First-principles data

r2SCAN meta-GGA predicts that MnNiIrAl (F-43m) has an interband ε2 (3 eV) of 10 and an interband ε2 (5 eV) of 8.5.

r2SCAN meta-GGA predicts that the Y-Hf-Cu-Sn compound YHfCu2Sn2 (P-3m1, no. 164) has an interband ε2 (3 eV) of 13 and an interband ε2 (5 eV) of 11.

r2SCAN meta-GGA predicts that the Sr-Au-Zn compound SrAu6Zn6 (Immm, no. 71) has an interband ε2 (0.5 eV) of 104, an interband ε2 (0.75 eV) of 92, an interband ε2 (1 eV) of 70, an interband ε2 (1.25 eV) of 34, an interband ε2 (1.5 eV) of 25 and an interband ε2 (2 eV) of 14.

r2SCAN meta-GGA gives the Ni-Cu compound NiCu5 (C2/m, no. 12) an interband ε2 (3 eV) of 9.0 and an interband ε2 (5 eV) of 5.8.

r2SCAN meta-GGA predicts that Sr2AuIn7 (P-4m2) has an interband ε2 (0.5 eV) of 49, an interband ε2 (0.75 eV) of 28, an interband ε2 (1 eV) of 26, an interband ε2 (1.25 eV) of 25, an interband ε2 (1.5 eV) of 33 and an interband ε2 (2 eV) of 25.

r²SCAN+rVV10 predicts that gold tin antimonide (AuSn4Sb2) (C2/m, no. 12) has an interband ε2 (0.5 eV) of 47, an interband ε2 (0.75 eV) of 37, an interband ε2 (1 eV) of 41, an interband ε2 (1.25 eV) of 35, an interband ε2 (1.5 eV) of 32 and an interband ε2 (2 eV) of 24.

r²SCAN+rVV10 gives the Ba-Pt-Bi compound BaPtBi3 (Pmn2_1, no. 31) an interband ε2 (0.5 eV) of 64, an interband ε2 (0.75 eV) of 37, an interband ε2 (1 eV) of 29, an interband ε2 (1.25 eV) of 25, an interband ε2 (1.5 eV) of 24 and an interband ε2 (2 eV) of 18.

r2SCAN meta-GGA predicts that thorium nickel telluride (Th2Ni2Te) (C2/m, no. 12) has an interband ε2 (0.5 eV) of 45, an interband ε2 (0.75 eV) of 44, an interband ε2 (1 eV) of 29, an interband ε2 (1.25 eV) of 18, an interband ε2 (1.5 eV) of 13 and an interband ε2 (2 eV) of 13.

r2SCAN meta-GGA predicts that Fe6NiGaN2 (Fm-3m) has an interband ε2 (3 eV) of 14 and an interband ε2 (5 eV) of 10.

r2SCAN meta-GGA gives the Nb-Ni-Sn compound NbNi9Sn2 (P4/mmm, no. 123) an interband ε2 (3 eV) of 16 and an interband ε2 (5 eV) of 7.4.

r2SCAN meta-GGA predicts that LaRhSi2 (Pnma) has an interband ε2 (3 eV) of 14 and an interband ε2 (5 eV) of 8.8.

r2SCAN meta-GGA gives the Y-Au-Ga compound YAu3Ga2 (C2/m, no. 12) an interband ε2 (0.5 eV) of 86, an interband ε2 (0.75 eV) of 65, an interband ε2 (1 eV) of 42, an interband ε2 (1.25 eV) of 32, an interband ε2 (1.5 eV) of 31 and an interband ε2 (2 eV) of 21.

r2SCAN meta-GGA predicts that Co4N (Pm-3m) has an interband ε2 (0.5 eV) of 58, an interband ε2 (0.75 eV) of 29, an interband ε2 (1 eV) of 39, an interband ε2 (1.25 eV) of 29, an interband ε2 (1.5 eV) of 26 and an interband ε2 (2 eV) of 19.

r2SCAN meta-GGA predicts that the Y-Sc-Ru compound YSc4Ru5 (P4/mmm, no. 123) has an interband ε2 (0.5 eV) of 29, an interband ε2 (0.75 eV) of 13, an interband ε2 (1 eV) of 5.6, an interband ε2 (1.25 eV) of 4.3, an interband ε2 (1.5 eV) of 5.6 and an interband ε2 (2 eV) of 9.3.

r2SCAN meta-GGA gives the Ba-La-In compound BaLaIn (P4/nmm, no. 129) an interband ε2 (3 eV) of 6.0 and an interband ε2 (5 eV) of 5.4.

r2SCAN meta-GGA gives the Sc-Ni-Ga compound ScNiGa3 (Pnma, no. 62) an interband ε2 (0.5 eV) of 76, an interband ε2 (0.75 eV) of 43, an interband ε2 (1 eV) of 30, an interband ε2 (1.25 eV) of 25, an interband ε2 (1.5 eV) of 24 and an interband ε2 (2 eV) of 19.